Simulation summary

Within PBEsol on rescaled r²SCAN geometries, cleavage through a sheet of Ti on Co sites in the (111) plane of CoSi2 in Fm-3m (fluorite-type structure, 2.05 Ti per nm² or 1 per 4 primitive cells of the plane, neutral cell, cut between atomic planes 1.53 Å apart, with Si outermost on both sides) (remark: not checked against measurements) is found to have a relaxed ΔW_sep per Ti atom (bulk-to-surface E_seg, negative if embrittling) of -1.06 eV, a relative change in relaxed work of separation with respect to the pure crystal of -10.2 % and a relaxed work of separation W_sep (both surfaces combined) of 3.07 J/m².